Computed values

Task: estimate the r²SCAN result for Au₂Pa (P6/mmm).
Answer: magnetic moment 0.00 μB/atom

Q: What does the RPA on formation and cohesion (on PBEsol's orbitals) give for LiIrAl2 (Fm-3m)?
A: The formation energy by the RPA is -0.73 eV per atom.

Q: What does r2SCAN+rVV10 give for Pd₂I₅Br (P1̄)?
A: The density is 6.24 g/cm³, the energy above competing phases is 19 meV/atom, the cohesive energy is 2.42 eV/atom and the states at Fermi level is 0.17 per eV per atom.

Task: estimate the GW (G0W0@r2SCAN) result for CdS2O7 (P21/c) (start: r²SCAN).
Answer: computed band gap 7.92 eV

Q: What does rVV10 give for IBr2Cl5 (P1)?
A: The density is 3.16 g/cm³.

Task: estimate the r²SCAN result for CrMn₂Se₃ (P6₃/mcm).
Answer: density 5.67 g/cm³, energy above competing phases 57 meV/atom and cohesive energy 3.74 eV/atom

Task: estimate the r²SCAN result for Bi₃GdO₆ (P2/c).
Answer: magnetic moment 0.00 μB/atom

Q: What does GGA-PBE give for Al₃GaO₆ (R3)?
A: The magnetic moment is 0.00 μB/atom.

Task: estimate the r²SCAN result for Gd2S3-type Sc₂O₃.
Answer: magnetic moment 0.00 μB/atom

Task: estimate the r2SCAN+U result for BaVO2 (P4/mmm).
Answer: density 5.81 g/cm³ and energy above competing phases 140 meV/atom

Q: What does r²SCAN give for Pd₂Sr₂Ge (Fdd2)?
A: The formation energy is -0.76 eV/atom.

Task: estimate the PBEsol+DMFT at 600 K with J = 0.44 eV and a fixed double counting, paramagnetic result for Y2Co9Ni6Cu2 (R-3m) (j: 0.44, double counting: fixed, kelvin: 600).
Answer: paramagnet's gap by DMFT 0.0 eV, mass enhancement by DMFT 1.7, electronic heat capacity coefficient γ by DMFT, per formula unit 246.7 mJ/(mol K²), paramagnet's largest lasting local moment along one axis by DMFT 0.5 μB and largest instantaneous local moment along one axis by DMFT 1.44 μB